Within ωB97M-V//ωB97X-D3(BJ), the gas-phase dissociative electron attachment e⁻ + GeMe2F → GeMe2 + F⁻ (remark: not checked against measurements; a structure keeps a stray imaginary mode) is found to have a thermochemical threshold energy at 0 K of 0.97 eV.
Within ωB97M-V//ωB97X-D3(BJ), the gas-phase ion-pair dissociation e⁻ + CF3SF5 → SF5CF2⁺ + F⁻ + e⁻ (parent molecule: trifluoromethylsulfur pentafluoride) (remark: not checked against measurements) is found to have a thermochemical threshold energy at 0 K of 10.90 eV.
the gas-phase ion-pair formation e⁻ + ZrMe(OMe) → ZrMe⁺ + OCH3⁻ + e⁻ was studied in ωB97M-V//ωB97X-D3(BJ) (remark: not checked against measurements; a ground state's spin is unsure), where its thermochemical threshold energy at 0 K equals 9.61 eV.
the gas-phase dissociative electron attachment e⁻ + HfF2(NMe2) → HfF2 + NMe2⁻ was studied in CCSD(T)//ωB97X-D3(BJ) (remark: not checked against measurements; the spin-orbit correction may lower a closed shell slightly too much), where its thermochemical threshold energy at 0 K equals 3.31 eV.